DFT results

DFT (PBEsol) predicts that CaRuB (space group P4/nmm) has a volume of 20.8 Å³ per atom.
r²SCAN+rVV10 predicts that LiSrN (space group P6_3/mmc) has a volume of 14.3 Å³ per atom.
DFT (r2SCAN) gives NbZnGa2 (space group I4/mmm) a volume of 15.6 Å³ per atom.
DFT (r2SCAN) predicts that LiMnP (space group R-3m) has a volume of 16.4 Å³ per atom.